Computed values

Compound; Symmetry; Case; Method; Refractive index at 1550 nm, if that lies below the direct gap; Birefringence at 1550 nm, if that lies below the direct gap
monoclinic Nb3V3O8; P21/m; gap: HSE06, wavelength: 1550, thickness: 500; r2SCAN+U with independent particles and HSE06's gap, at 1550 nm; 3.06; 0.971